First-principles data

Task: estimate the r2SCAN on HSE06 geometries result for Ge on Si's site next to a vacancy of O in alpha-quartz SiO2 (space group P3221) (charge +1, spin 1/2, about C1 symmetry, nucleus: O with 2 Si at 1.61 Å, 4.28 Å from the atom with the most spin) (remark: this charge is never the stable one; in a test radical the isotropic part was over 25% off the all-electron value).
Answer: a_iso(¹⁷O) -5.85 MHz and axial component of the ¹⁷O hyperfine tensor, (A∥ − A_iso)/2 -0.75 MHz

Task: estimate the HSE06 result for a vacancy of O next to a vacancy of O in HfO2 (space group Pca21) (charge +1, spin 1/2, on the O site with 3 Hf at a mean 2.10 Å and the O site with 4 Hf at a mean 2.18 Å, about C1 symmetry, nucleus: O with 3 Hf at 2.05 to 2.13 Å, 3.22 Å from the atom with the most spin) (remark: the electron may be partly the host's own).
Answer: a_iso(¹⁷O) -7.29 MHz, axial component of the ¹⁷O hyperfine tensor, (A∥ − A_iso)/2 -3.73 MHz, ¹⁷O NQCC 1.25 MHz, η_Q 0.67, local spin population from Voronoi analysis 0.044 electrons and local s-channel spin population (PAW-sphere projection) 0.001 electrons

Q: What does DD-PBE0 on HSE06 geometries give for a vacancy of O next to interstitial H in HfZrO4 (space group Pc) (polar orthorhombic phase, Hf and Zr in alternate (001) planes, charge -2, spin 1/2, on the O site with 1 Hf and 2 Zr at a mean 2.11 Å, about C1 symmetry, nucleus: O with 1 Hf at 2.09 Å and 2 Zr at 2.10 to 2.13 Å, 3.59 Å from the atom with the most spin)?
A: The a_iso(¹⁷O) is -5.69 MHz, the axial component of the ¹⁷O hyperfine tensor, (A∥ − A_iso)/2 is -3.74 MHz, the ¹⁷O NQCC is 1.71 MHz and the local spin population from Voronoi analysis is 0.041 electrons.

Q: What does DD-PBE0 on HSE06 geometries give for Sb substituting for Al (Sb_Al) in sapphire (alumina) (charge -3, spin 1/2, about C1 symmetry, nucleus: O with 3 Al at 1.78 to 1.86 Å and 1 Sb at 2.34 Å, 2.34 Å from the atom with the most spin) (remark: this charge is never the stable one)?
A: The a_iso(¹⁷O) is -119 MHz, the axial component of the ¹⁷O hyperfine tensor, (A∥ − A_iso)/2 is -15.6 MHz, the ¹⁷O NQCC is 3.75 MHz and the local spin population from Voronoi analysis is 0.107 electrons.

Q: What does PBEsol on HSE06 geometries give for a Zn vacancy complexed with F substituting for O (V_Zn–F_O) in wurtzite zinc oxide (charge 0, spin 1/2, about C1 symmetry, nucleus: O with 3 Zn at 2.00 to 2.01 Å, with the most spin)?
A: The a_iso(¹⁷O) is -16.3 MHz, the axial component of the ¹⁷O hyperfine tensor, (A∥ − A_iso)/2 is -55.8 MHz, the ¹⁷O NQCC is -2.77 MHz and the local spin population from Voronoi analysis is 0.390 electrons.

Q: What does HSE06 give for N substituting for O complexed with a Ga-on-Zn antisite defect (N_O–Ga_Zn) in IGZO (space group P2/m) (Ga and Zn ordered in rows, charge +1, spin 1/2, on the O site with 2 Ga and 2 Zn at a mean 2.03 Å, about Cs symmetry, nucleus: O with 1 Ga at 1.91 Å and 3 In at 2.20 to 2.21 Å, 2.8 Å from the atom with the most spin)?
A: The a_iso(¹⁷O) is -6.99 MHz, the axial component of the ¹⁷O hyperfine tensor, (A∥ − A_iso)/2 is -5.03 MHz, the ¹⁷O NQCC is -1.37 MHz, the η_Q is 0.02, the local spin population from Voronoi analysis is 0.027 electrons and the local s-channel spin population (PAW-sphere projection) is 0.001 electrons.

Task: estimate the HSE06 result for Cl on O's site next to a vacancy of O in monoclinic ZrO2 (space group P21/c) (charge -2, spin 1/2, on the O site with 4 Zr at a mean 2.21 Å and the O site with 3 Zr at a mean 2.09 Å, about C1 symmetry, nucleus: O with 4 Zr at 2.14 to 2.30 Å, 2.3 Å from the atom with the most spin).
Answer: a_iso(¹⁷O) -2.65 MHz, axial component of the ¹⁷O hyperfine tensor, (A∥ − A_iso)/2 -2.68 MHz, local spin population from Voronoi analysis 0.036 electrons and atomic p spin population ρ_p (PAW sphere) 0.007 electrons